HSE06 (partly with r2SCAN force constants) + T-matrix and Boltzmann transport predicts that a Sb_C center in 4H-silicon carbide (4H polytype, hexagonal (h) C site, charge +1, no free-carrier scattering, averaged over directions) (remark: the same calculation in r2SCAN missed its lab check on dopants that give free carriers; the defect's scattering is probably a little low; from a small supercell, whose images affect the defect strongly) has a lattice thermal conductivity at 300 K for a defect concentration of 1 × 10¹⁷ cm⁻³ of 464 W/m·K, a 300 K lattice thermal conductivity at a defect density of 1E18 cm-3 of 422 W/m·K, a phononic thermal conductivity at 300 K with 1 × 10¹⁹ defects per cubic centimetre of 316 W/m·K and a κL at 300 K with 1 × 10²⁰ defects/cm³ of 151 W/m·K.